DFT results

r2SCAN run on rhombohedral ZnCa17Sr9O27 (R3m, no. 160) finished: net magnetic moment = 0.00 μB per atom
r2SCAN run on trigonal Ti2CCl2 (P-3m1, no. 164) finished: volume = 16.0 Å³ per atom
r2SCAN+rVV10 run on tetragonal Si2BAs (I-42d, no. 122), (102) facet finished: surface energy = 1.84 J/m²
r2SCAN run on monoclinic V3Zr2Si4 (P21/c, no. 14) finished: volume = 14.9 Å³ per atom
r2SCAN+rVV10 run on LaAgOSe (P4/nmm) finished: surface energy of the lowest termination of (001) = 0.847 J/m²
r2SCAN run on orthorhombic Ti6GaN4 (Cmcm, no. 63) finished: surface energy of the lowest termination of the easiest face at the N-rich limit = 1.95 J/m², work function of the lowest termination of the easiest face at the N-rich limit = 4.18 eV
r2SCAN+rVV10 run on trigonal SnGe2As3 (P-3m1, no. 164) finished: volume = 20.6 Å³ per atom
r2SCAN+rVV10 run on monoclinic Cu2TlTe3 (Cc, no. 9), (010) facet finished: surface energy = 0.49 J/m²